Q: What does hybrid DFT (HSE06) give for Ar migration by the interstitial mechanism in La2O3 in P-3m1 (hexagonal, charge 0)?
A: The migration barrier (within the (0 0 1) plane) is 0.55 eV.